DFT results

formula & symmetry & method & average volume per atom [Å³ per atom] \\
\hline
monoclinic CrSi2P2Cl2 & Cm, No. 8 & r2SCAN & 22.3 \\
monoclinic NaCuFe2S4 & Cm, No. 8 & r2SCAN & 21.9 \\
Sr4MnO5 & C2 & r²SCAN+U & 16.0 \\
tetragonal PbMnO4 & I41md, No. 109 & r²SCAN+U & 11.6 \\
orthorhombic Zn3FeSe3S & Pmm2, No. 25 & HSE06 & 22.5 \\
monoclinic Li4CrMn2P3 & C2/m, No. 12 & r2SCAN & 14.9 \\
orthorhombic BaRu2Sn2 & Fddd, No. 70 & r2SCAN & 25.2 \\
hexagonal Pr3Mg3Cu2Ag & P-62m, No. 189 & PBE & 24.2 \\